Computed values

At the HISS level, a complex of Si replacing Hf and Nb replacing Hf in monoclinic hafnium dioxide (μ_tot(q = +2) = 1 μB, μ_tot(q = +1) = 0 μB) (remark: the same atoms are lower as another defect; such values missed their lab check) shows a vertical emission energy if radiative (electron capture at charge +2) of 4.11 eV.